Ba₃Co(CN)₃ [P6₃/m] / Boltzmann equation in r²SCAN / proportion of κL due to wave-like phonon tunnelling at 300 K (Boltzmann equation, r2SCAN) 5.77 % / max-to-min anisotropy ratio of the phonon thermal conductivity at 300 K from r²SCAN BTE calculations 2.01 / lowest principal lattice thermal conductivity at 300 K from the phonon Boltzmann equation with r2SCAN force constants 2.08 W m-1 K-1 / average relative linewidth ⟨Γ/ω⟩ at 300 K from the r2SCAN phonon Boltzmann equation 3.01 % / average κL at 300 K (BTE, r2SCAN) 2.78 W m-1 K-1
LaHo3S6 [P21/m] / Boltzmann equation in r²SCAN / proportion of κL due to wave-like phonon tunnelling at 300 K (Boltzmann equation, r2SCAN) 6.09 % / max-to-min anisotropy ratio of the phonon thermal conductivity at 300 K from r²SCAN BTE calculations 1.67 / lowest principal lattice thermal conductivity at 300 K from the phonon Boltzmann equation with r2SCAN force constants 2.57 W m-1 K-1 / average relative linewidth ⟨Γ/ω⟩ at 300 K from the r2SCAN phonon Boltzmann equation 1.72 % / average κL at 300 K (BTE, r2SCAN) 3.46 W m-1 K-1 / isotropically averaged lattice contribution to the thermal conductivity for a crystallite size of 20 nm at 300 K (DFT, r2SCAN) 1.44 W m-1 K-1
GaGeO₃ [P-31m] / Boltzmann equation in r²SCAN / proportion of κL due to wave-like phonon tunnelling at 300 K (Boltzmann equation, r2SCAN) 2.00 % / max-to-min anisotropy ratio of the phonon thermal conductivity at 300 K from r²SCAN BTE calculations 1.49 / lowest principal lattice thermal conductivity at 300 K from the phonon Boltzmann equation with r2SCAN force constants 20.09 W m-1 K-1 / average relative linewidth ⟨Γ/ω⟩ at 300 K from the r2SCAN phonon Boltzmann equation 1.30 % / average κL at 300 K (BTE, r2SCAN) 26.71 W m-1 K-1 / isotropically averaged lattice contribution to the thermal conductivity for a crystallite size of 20 nm at 300 K (DFT, r2SCAN) 5.3 W m-1 K-1
Bi3InSe6 [R3m] / Boltzmann equation in r²SCAN+rVV10 / proportion of κL due to wave-like phonon tunnelling at 300 K (Boltzmann equation, r2SCAN) 17.11 % / average relative linewidth ⟨Γ/ω⟩ at 300 K from the r2SCAN phonon Boltzmann equation 5.31 % / average κL at 300 K (BTE, r2SCAN) 1.00 W m-1 K-1
sapphire (alumina) / Boltzmann equation in r²SCAN / proportion of κL due to wave-like phonon tunnelling at 300 K (Boltzmann equation, r2SCAN) 1.71 % / max-to-min anisotropy ratio of the phonon thermal conductivity at 300 K from r²SCAN BTE calculations 1.10 / lowest principal lattice thermal conductivity at 300 K from the phonon Boltzmann equation with r2SCAN force constants 34.67 W m-1 K-1 / mean relative phonon linewidth at 300 K (r2SCAN) 0.7 % / isotropic average of the lattice thermal conductivity at 300 K at the r2SCAN level 35.85 W m-1 K-1; vs measured: thermal conductivity 30 W/(m K) (sapphire (α), 300 K)
Mg₃WN₄ [Pmn2₁] / Boltzmann equation in r²SCAN / proportion of κL due to wave-like phonon tunnelling at 300 K (Boltzmann equation, r2SCAN) 1.00 % / max-to-min anisotropy ratio of the phonon thermal conductivity at 300 K from r²SCAN BTE calculations 1.32 / lowest principal lattice thermal conductivity at 300 K from the phonon Boltzmann equation with r2SCAN force constants 31.64 W m-1 K-1 / average relative linewidth ⟨Γ/ω⟩ at 300 K from the r2SCAN phonon Boltzmann equation 0.70 % / average κL at 300 K (BTE, r2SCAN) 37.38 W m-1 K-1 / isotropically averaged lattice contribution to the thermal conductivity for a crystallite size of 20 nm at 300 K (DFT, r2SCAN) 7 W m-1 K-1
CuZn₂AlTe₄ [I-42m] / Boltzmann equation in r²SCAN / proportion of κL due to wave-like phonon tunnelling at 300 K (Boltzmann equation, r2SCAN) 1.00 % / max-to-min anisotropy ratio of the phonon thermal conductivity at 300 K from r²SCAN BTE calculations 1.01 / lowest principal lattice thermal conductivity at 300 K from the phonon Boltzmann equation with r2SCAN force constants 11.22 W m-1 K-1 / mean relative phonon linewidth at 300 K (r2SCAN) 1.0 % / isotropic average of the lattice thermal conductivity at 300 K at the r2SCAN level 11.26 W m-1 K-1
Mg₃ZnS₄ [P-43m] / Boltzmann equation in r²SCAN / proportion of κL due to wave-like phonon tunnelling at 300 K (Boltzmann equation, r2SCAN) 1.53 % / max-to-min anisotropy ratio of the phonon thermal conductivity at 300 K from r²SCAN BTE calculations 1.00 / lowest principal lattice thermal conductivity at 300 K from the phonon Boltzmann equation with r2SCAN force constants 17.75 W m-1 K-1 / average relative linewidth ⟨Γ/ω⟩ at 300 K from the r2SCAN phonon Boltzmann equation 0.78 % / average κL at 300 K (BTE, r2SCAN) 17.75 W m-1 K-1 / isotropically averaged lattice contribution to the thermal conductivity for a crystallite size of 20 nm at 300 K (DFT, r2SCAN) 4.88 W m-1 K-1